First-principles data

Task: estimate the DFT (r2SCAN) result for BaNb₂V₂O₁₁ (space group R3̄m, #166).
Answer: total magnetic moment per atom 0.0 Bohr magnetons per atom

Task: estimate the r2SCAN+rVV10 result for NaCrBr3 (space group R3c).
Answer: total magnetic moment per atom 0.8 Bohr magnetons per atom

Task: estimate the HSEsol result for KGeON (space group Pca21).
Answer: total magnetic moment per atom 0.0 Bohr magnetons per atom

Task: estimate the DFT (r2SCAN) result for half-Heusler HfIrSb (space group F-43m).
Answer: total magnetic moment per atom 0.0 Bohr magnetons per atom

Q: What does r2SCAN+U give for Ra₃Ni₃O₈ (space group P3̄m1, #164)?
A: The total magnetic moment per atom is 0.4 Bohr magnetons per atom.

Q: What does DFT (PBE) give for MgHf₃ReRh₃ (space group R3m, #160)?
A: The total magnetic moment per atom is 0.0 Bohr magnetons per atom.

Task: estimate the r2SCAN+rVV10 result for KVF₃ (space group C222₁, #20).
Answer: total magnetic moment per atom 0.0 Bohr magnetons per atom

Q: What does r2SCAN+rVV10 give for PaF₅ (space group I422, #97)?
A: The total magnetic moment per atom is 0.0 Bohr magnetons per atom.

Task: estimate the DFT (r2SCAN) result for AgMo2O6 (space group P4/mmm).
Answer: total magnetic moment per atom 0.0 Bohr magnetons per atom

Task: estimate the r2SCAN+rVV10 result for ZnMn₄S₅ (space group P3m1, #156).
Answer: total magnetic moment per atom 0.0 Bohr magnetons per atom

Task: estimate the DFT (r2SCAN) result for CuSb₂As₂I (space group P1̄, #2).
Answer: total magnetic moment per atom 0.0 Bohr magnetons per atom

Q: What does DFT (r2SCAN) give for Ag₂CO₃ (space group P2₁/m, #11)?
A: The total magnetic moment per atom is 0.0 Bohr magnetons per atom.

Q: What does hybrid DFT (HSE06) give for CsNaThF₆ (space group F4̄3m, #216)?
A: The total magnetic moment per atom is 0.0 Bohr magnetons per atom.

Q: What does DFT (r2SCAN) give for Eu2AlGe2 (space group P4/mbm)?
A: The total magnetic moment per atom is 0.0 Bohr magnetons per atom.

Q: What does DFT (r2SCAN) give for Y₂CF₂ (space group P3̄m1, #164)?
A: The total magnetic moment per atom is 0.0 Bohr magnetons per atom.

Q: What does DFT (r2SCAN) give for SrFeIO₆ (space group P312, #149)?
A: The total magnetic moment per atom is 0.0 Bohr magnetons per atom.

Q: What does DFT (r2SCAN) give for Cs₂AgAuO₂ (space group Imm2, #44)?
A: The total magnetic moment per atom is 0.0 Bohr magnetons per atom.

Task: estimate the DFT (r2SCAN) result for SrCaAu₂Si₂ (space group P6̄m2, #187).
Answer: total magnetic moment per atom 0.0 Bohr magnetons per atom

Q: What does DFT (PBE) give for ZnScF₅ (space group I4₁md, #109)?
A: The total magnetic moment per atom is 0.0 Bohr magnetons per atom.

Q: What does DFT (r2SCAN) give for CsZnRh2Te6 (space group P-31m)?
A: The total magnetic moment per atom is 0.0 Bohr magnetons per atom.

Task: estimate the DFT (r2SCAN) result for Hf₂TaNi₄ (space group I4/mmm, #139).
Answer: total magnetic moment per atom 0.0 Bohr magnetons per atom

Q: What does DFT (PBE) give for K₂HgTe₂ (space group Ibam, #72)?
A: The total magnetic moment per atom is 0.0 Bohr magnetons per atom.

Q: What does r2SCAN+D4 give for GeSbTe (space group P3m1, #156)?
A: The total magnetic moment per atom is 0.0 Bohr magnetons per atom.

Task: estimate the r2SCAN+rVV10 result for Be₉B₂C₄ (space group R3m, #160).
Answer: total magnetic moment per atom 0.0 Bohr magnetons per atom

Task: estimate the r2SCAN+rVV10 result for Cs3Sb7 (space group R3m).
Answer: total magnetic moment per atom 0.0 Bohr magnetons per atom

Q: What does DFT (r2SCAN) give for CeNH (space group P4/nmm, #129)?
A: The total magnetic moment per atom is 0.0 Bohr magnetons per atom.

Task: estimate the DFT (r2SCAN) result for Rb2SrCr2O8 (space group R-3m).
Answer: total magnetic moment per atom 0.0 Bohr magnetons per atom

Task: estimate the r2SCAN+rVV10 result for Ca₂(C₂O₄)Cl₂·2H₂O (space group C2/m, #12).
Answer: total magnetic moment per atom 0.0 Bohr magnetons per atom

Task: estimate the DFT (r2SCAN) result for CeOs2Si2 (space group I4/mmm).
Answer: total magnetic moment per atom 0.2 Bohr magnetons per atom

Task: estimate the hybrid DFT (HSE06) result for Sm3GaO6 (space group Cmc21) (remark: 4f moments left out).
Answer: total magnetic moment per atom 0.0 Bohr magnetons per atom

Task: estimate the r2SCAN+rVV10 result for RaSi₂O₃S₂ (space group Cmc2₁, #36).
Answer: total magnetic moment per atom 0.0 Bohr magnetons per atom

Task: estimate the r2SCAN+rVV10 result for Ag2TeCl6 (space group P-31m).
Answer: total magnetic moment per atom 0.0 Bohr magnetons per atom